Simulation summary

Cd4S3Se in Pm by HSE06 => shortest bond length from Se to its first coordination sphere 2.632 Å, distance from selenium to the furthest atom in its first coordination sphere 2.659 Å
Mn<sub>2</sub>Fe<sub>5</sub>Pd in Imm2, No. 44 by r2SCAN (remark: not the ground state) => mean density of states in a window of roughly ±0.2 eV centred on E<sub>F</sub> 0.796 states/eV per atom, degree of spin polarisation around E<sub>F</sub> -38.32 %, max. atomic spin moment m<sub>s</sub> 2.963 μ_B
Ba<sub>2</sub>CaNbO<sub>6</sub> in C2/m, No. 12 by TM => mean density of states in a window of roughly ±0.2 eV centred on E<sub>F</sub> 0.947 states/eV per atom
Sb2GaPAs2 in Imm2, on the lattice of In2GaPAs2 by PBEsol => lowest optical-branch frequency at the BZ center (negative for an imaginary mode) -43.51 cm^-1
NaLiInSbS4 in P2/m by PET-OMAD-S (machine-learned potential) => enthalpy of formation -0.8 eV atom⁻¹
Sc<sub>5</sub>Ge<sub>3</sub> in P6<sub>3</sub>/mcm, No. 193 by r2SCAN+SOC => volume 20 Å^3/atom
MnPt2Sb in I4/mmm by optB88-vdW => volume 17 Å^3/atom
C<sub>2</sub>N<sub>2</sub>Se<sub>3</sub> in Pnma, No. 62, at 2 GPa by rVV10 => effective mass of electrons 0.62 m_0
SrAuBi in P-6m2, No. 187 by r2SCAN => θ<sub>D</sub> from the mean sound velocity 158.5 K
PdS in P6<sub>3</sub>/mmc, No. 194, (0001) plane strained biaxially by -1% by LDA => lowest optical-branch frequency at the BZ center (negative for an imaginary mode) 103.0 cm^-1
FePdS<sub>2</sub> in P-6m2, No. 187 by PBEsol => volume 15 Å^3/atom
RaAs<sub>2</sub>O<sub>6</sub> in P-31m, No. 162, [1-100] axis strained by +2.4%, remaining dimensions unchanged by HSE06 (remark: doubtful) => harmonic mean of the directional hole effective masses 2.006 m_0